* Na$_2$Mn$_5$F$_{12}$ [P1]: r²SCAN density 3.49 g/cm³, cohesive energy 4.39 eV/atom
* 9R-barium metasilicate: r²SCAN density 5.98 g/cm³, energy above competing phases 256 meV/atom, cohesive energy 6.03 eV/atom; vs measured: BaSiO3 (P212121): density = 4.4 g/cm³
* K$_4$PdTeSe$_4$ [Pmmm]: r2SCAN+rVV10 density 4.11 g/cm³, cohesive energy 3.13 eV/atom
* WOs [P$\bar{6}$m2]: GGA-PBE density 20.42 g/cm³, cohesive energy 8.30 eV/atom, states at Fermi level 0.76 per eV per atom
* CsSnI3 [P63/mmc]: r2SCAN+rVV10 density 4.54 g/cm³, energy above competing phases 33 meV/atom, cohesive energy 2.76 eV/atom
* YRh(BO$_3$)$_2$ [R$\bar{3}$]: r2SCAN+rVV10 density 4.97 g/cm³, energy above competing phases 38 meV/atom, cohesive energy 6.56 eV/atom
* La$_4$Ge$_3$ [I$\bar{4}$3d]: GGA-PBE density 6.22 g/cm³, energy above competing phases -31 meV/atom, cohesive energy 4.84 eV/atom, states at Fermi level 0.05 per eV per atom
* LaAcCu$_2$Te$_4$ [C2/m]: GGA-PBEsol density 6.98 g/cm³, states at Fermi level 0.04 per eV per atom
* Lu$_{12}$Ni$_2$Sn$_3$ [I4/mmm]: r²SCAN density 9.98 g/cm³, cohesive energy 4.59 eV/atom, states at Fermi level 0.493 per eV per atom
* CsCl-type TmMg: GGA-PBE density 6.07 g/cm³, energy above competing phases -6 meV/atom, states at Fermi level 1.28 per eV per atom
* rubidium germanium bromide (RbGeBr$_3$) [Pna2$_1$]: r2SCAN+rVV10 density 3.90 g/cm³, energy above competing phases -5 meV/atom, cohesive energy 3.05 eV/atom
* La$_2$Ir$_2$Pt$_2$P$_3$ [I$\bar{4}$m2]: r²SCAN density 11.54 g/cm³, energy above competing phases -52 meV/atom, cohesive energy 6.10 eV/atom, states at Fermi level 0.43 per eV per atom
* Ni3Be [P4/mmm], no spin: r²SCAN density 8.07 g/cm³, cohesive energy 4.61 eV/atom, states at Fermi level 1.039 per eV per atom
* Rb$_2$LiMgCl$_5$ [P4/mmm]: r2SCAN+rVV10 density 2.67 g/cm³, energy above competing phases 53 meV/atom, cohesive energy 3.51 eV/atom
* CsNaCuSe3 [P-62m]: r²SCAN density 3.86 g/cm³, energy above competing phases 186 meV/atom, cohesive energy 2.84 eV/atom, states at Fermi level 0.08 per eV per atom
* Eu$_2$Ga$_3$Ge [P$\bar{6}$m2]: r²SCAN density 6.90 g/cm³, cohesive energy 3.46 eV/atom, states at Fermi level 0.61 per eV per atom
* LiNi$_2$As$_2$ [I4/mmm]: r²SCAN density 6.01 g/cm³, energy above competing phases 69 meV/atom, cohesive energy 3.72 eV/atom, states at Fermi level 0.53 per eV per atom
* LiBaSb [P$\bar{6}$m2]: r²SCAN density 4.57 g/cm³, energy above competing phases 54 meV/atom, cohesive energy 3.14 eV/atom
* Gd$_3$Pd$_2$ [P4/mbm]: r²SCAN density 9.25 g/cm³
* B2 NaCl [Pm-3m]: r²SCAN density 2.34 g/cm³, energy above competing phases 160 meV/atom, cohesive energy 3.12 eV/atom; vs measured: NaCl (Fm-3m): density = 2.16 g/cm³ (300 K), cohesive energy = 3.2 eV per atom (single crystal, from experimental ionic cohesive energy, ionization energy and electron affinity)
* LaI [P-6m2]: r2SCAN+rVV10 density 6.57 g/cm³, cohesive energy 4.09 eV/atom, states at Fermi level 0.336 per eV per atom
* Na$_2$FeO$_3$ [Cc]: r²SCAN density 3.42 g/cm³, energy above competing phases 38 meV/atom, cohesive energy 4.20 eV/atom
* K$_5$Mo$_{11}$O$_{31}$ [P1]: r2SCAN+U density 4.70 g/cm³, energy above competing phases 75 meV/atom, states at Fermi level 0.08 per eV per atom
* KCoO$_3$ [Pm$\bar{3}$m]: r²SCAN density 4.41 g/cm³, cohesive energy 3.81 eV/atom, states at Fermi level 0.513 per eV per atom